Simulation summary

HSEsol predicts that the (111) surface of Zr2Ir6B (Fm-3m) (18.6 Å film) (remark: doubtful: it includes the strain energy of another functional's geometry) has a γ_surf of 2.88 J m⁻². r²SCAN predicts that the (100) face of monoclinic NbW4 (C2/m) (d_slab = 13.0 Å) has a γ_surf of 3.75 J m⁻². GGA-PBEsol predicts that the (100) face of tetragonal ScSbTe (I4/mmm) (d_slab = 6.2 Å) has a γ_surf of 0.84 J m⁻². r²SCAN+rVV10 predicts that the (010) surface of Sr2Ni2Sn2N (C2/m) (10.4 Å film) has a γ_surf of 1.21 J m⁻². MACE-MPA-0 (machine-learned potential) gives the (100) face of tetragonal BaAg2Al2 (I4/mmm) (d_slab = 6.7 Å) a γ_surf of 0.64 J m⁻². optPBE-vdW gives the (11-20) face of rhombohedral ordered Cd0.8Zn0.2Se (R3m) (d_slab = 8.5 Å) (remark: doubtful: it includes the strain energy of another functional's geometry) a γ_surf of 0.37 J m⁻². LDA gives the (110) face of cubic Mn2FeAs (F-43m) (d_slab = 10.0 Å) (remark: doubtful: it includes the strain energy of another functional's geometry) a γ_surf of 2.12 J m⁻². GGA-PBEsol gives the (110) face of monoclinic V3Rh7 (C2/m) (d_slab = 14.5 Å) a γ_surf of 2.96 J m⁻². PET-OMat-S (machine-learned potential) gives the (100) face of tetragonal BaCoGe (P4/nmm) (d_slab = 14.0 Å) a γ_surf of 0.54 J m⁻². WC gives the (010) face of monoclinic AlSb (aluminium antimonide) (Cm) (d_slab = 8.0 Å) (remark: doubtful: it includes the strain energy of another functional's geometry) a γ_surf of 0.29 J m⁻². HSE06 gives the (10-10) surface of Sc2Ni3Si (P63/mmc) (12.8 Å film) (remark: doubtful: it includes the strain energy of another functional's geometry) a γ_surf of 1.90 J m⁻². HSE06 predicts that the (001) face of orthorhombic Sr2Au (Pnnm) (d_slab = 11.2 Å) (remark: doubtful: it includes the strain energy of another functional's geometry) has a γ_surf of 0.49 J m⁻².